According to PBEsol, CaHgIn<sub>2</sub>F<sub>10</sub> (calcium mercury indium fluoride) in P-1 has a minimum optical phonon frequency ω<sub>min</sub> at the Γ point (imaginary modes negative) of 47.53 cm⁻¹, an orientationally averaged electronic relative permittivity ε<sub>r</sub>,∞ of 2.474 and a zero-frequency electronic refractive index (directional average) of 1.573.